Calculations on zirconium atoms randomly occupying aluminum lattice sites in Zr4Al3 intermetallic (space group #191) (6.2 per 100 lattice sites, or 14% of the Al sites) with DFT (PBEsol) yield a crystallographic density Dx of 5.69 g/cm3 and a volume change relative to the perfect crystal with the same number of lattice sites (uncertainty at least 0.5 percentage points) of 2.6 %. With DFT (PBEsol), we obtain for ruthenium atoms randomly occupying nickel lattice sites in nickel silicide (NiSi) (space group #62) (3.1 per 100 lattice sites, or 6% of the Ni sites) a crystallographic density Dx of 6.20 g/cm3 and a volume change relative to the perfect crystal with the same number of lattice sites (uncertainty at least 0.5 percentage points) of 1.2 %. With DFT (PBEsol), we obtain for randomly placed Ta atoms on Al sites in RuAl (space group Pm-3m) (6.1 per 100 lattice sites, or 12% of the Al sites) a crystallographic density Dx of 9.05 g/cm3 and a volume change relative to the perfect crystal with the same number of lattice sites (uncertainty at least 0.5 percentage points) of 2.2 %. Calculations on solid Hg(C9H18NS2)2 (C9H18NS2 has SMILES CC(C)CN(CC(C)C)C(=S)[S-]) (molecular crystal, space group C2/c, 4 formula units per primitive cell) with rev-vdW-DF2 yield a mass per unit volume of 1.669 g/cm3 and a lattice parameter along the unique axis of 13.489 angstrom. Calculations on solid Fe(C15H19O)(C5H5) (C15H19O has SMILES c1c[cH-]c(OC2C3CC4CC(C3)CC2C4)c1) (molecular crystal, space group P21/c, 4 formula units per primitive cell) with rev-vdW-DF2 yield a mass per unit volume of 1.484 g/cm3 and a lattice parameter along the unique axis of 13.494 angstrom. Calculations on niobium atoms randomly occupying aluminum lattice sites in CuAl2 intermetallic (space group #140) (11.9 per 100 lattice sites, or 18% of the Al sites) with DFT (PBEsol) yield a crystallographic density Dx of 5.35 g/cm3 and a volume change relative to the perfect crystal with the same number of lattice sites (uncertainty at least 0.5 percentage points) of 0.8 %. Calculations on randomly distributed V vacancies in vanadium silicide (V3Si) (space group #223) (6.2 per 100 lattice sites, or 8% of the V sites, begun with parallel moments) with DFT (PBEsol) yield a crystallographic density Dx of 5.68 g/cm3 and a volume change relative to the perfect crystal with the same number of lattice sites (uncertainty at least 0.5 percentage points) of -2.0 %. Calculations on solid Cd(C6H10NS2)2(py) (C6H10NS2 has SMILES S=C([S-])N1CCCCC1) (molecular crystal, space group P21/c, 4 formula units per primitive cell) with rev-vdW-DF2 yield a mass per unit volume of 1.660 g/cm3 and a lattice parameter along the unique axis of 9.751 angstrom. Calculations on ZrO2, tetragonal, S.G. P42/nmc, cation sites 3.12% Ca and 3.12% W (stress-free, one quasi-random Zr30CaWO64 cell) with r2SCAN+rVV10 yield a volumetric mass density of 6.128 g/cm3 and an effective frequency of the polar lattice vibrations of 213 cm-1.